First-principles data

The (100) surface of HfTaNb (I4mm) (8.4 Å film) was studied in DFT-HSE06 (remark: doubtful: it includes the strain energy of another functional's geometry), where its E<sub>surf</sub> equals 2.12 J/m^2.

A neutral Ge-on-Si antisite (site 2 of 7) in GeSi13 (C2) (56-atom cell) was studied in DFT-HSE06, where its calculated maximum gap around the Fermi energy equals 1.104 eV and its calculated electronic gap between occupied and empty levels equals 1.104 eV.